Computed values

Task: estimate the PET-OMAD-S (machine-learned potential) result for monoclinic GaAlO$_{3}$ (C2/m).
Answer: volume 10.1 Å³/atom

Q: What does DFT (PBE) give for ε-FeSi (P213)?
A: The volume is 11.0 Å³/atom.